[r²SCAN] Ba5Al6O14 (Cmc21), (111) surface: surface energy per unit area = 0.8 J/m²
[RPBE] potarite (PdHg) (P4/mmm), (101) surface: RPBE adsorption energy of H = 0.06 eV
[r²SCAN] indium gallium phosphide In2GaP3 (I-4m2), (001) surface plane: surface energy per unit area = 1.0 J/m²
[r²SCAN] niobium iron silicide Nb4Fe4Si7 (I4/mmm): mass density = 6.63 g/cm³, energy relative to competing phases = -25 meV atom⁻¹, cohesive energy = 5.67 eV/atom, density of states at the Fermi energy = 0.50 per eV per atom
[HSE06] orthorhombic PrVO3: mass density = 6.67 g/cm³, energy relative to competing phases = -99 meV atom⁻¹ [lab value: density 6.759 g/cm³ (perovskite, from unit-cell volume)]
[r²SCAN] W-Mo compound W5Mo (Cmmm): K_0 = 313 GPa
[r2SCAN+rVV10] indium hafnium selenide In4HfSe8 (R3m): mass density = 6.12 g/cm³, energy relative to competing phases = 24 meV atom⁻¹, cohesive energy = 3.84 eV/atom
[r2SCANh] scandium tungsten molybdenum oxide Sc16WMo7O48 (Fmmm): volume = 12 Å³/atom
[G0W0 from r2SCAN] BS2 (P2_1/c): calculated minimum direct band gap (G0W0+SOC) = 4.19 eV, calculated E_g,dir − E_g (G0W0+SOC) = 0.12 eV
[HSE06] DyMoO4Br (P-1) (remark: 4f levels left out): calculated energy gap = 3.2 eV
[r2SCAN+rVV10] LaCuSb2 (P4/nmm), (111) surface: electron work function = 3.8 eV
[HSE06] ZnMnTi2O6 (R3): calculated smallest direct band-gap energy E_g,dir = 3.58 eV, mass density = 4.90 g/cm³, energy relative to competing phases = 16 meV atom⁻¹